Calculated properties

At the r²SCAN level, an O vacancy near the interface of amorphous ZrO2 on amorphous Al2O3 (1.1 Å into the amorphous Al2O3 from interface 2, at a site bonded to 2 Al + 1 Zr) (remark: one site in one model; a metastable level in HSE06; a lower structure may be missing; the same calculation in HSE06 missed its lab check) shows a +2/+1 CTL referenced to the VBM of amorphous ZrO2 of 3.42 eV.